Within harmonic transition-state theory on r2SCAN+rVV10//rev-vdW-DF2, the conversion of H$_2$O* and O* into 2 OH* on RhAl(110) terminated by both aluminum and rhodium (remark: the same calculation in rev-vdW-DF2 missed its lab check on barriers) is found to have a lg(k$_f$/s⁻¹) at 200 °C, site-normalised, unit coverages of 9.3, a lg(k$_f$/s⁻¹) at 300 °C, site-normalised, unit coverages of 9.7, a lg(k$_f$/s⁻¹) at 400 °C, site-normalised, unit coverages of 10.0 and a log₁₀(k_−1/s⁻¹), reverse step, per site with θ = 1 for each reacting adsorbate, T = 300 °C of 7.3.
gaseous Ga(allyl)2⁺ (singlet, cation of: bis(allyl)gallium) was studied in ωB97X-D3(BJ), where its Hirshfeld charge on Ga equals 0.64 e and its Hirshfeld charge on each allyl ligand equals 0.18 e.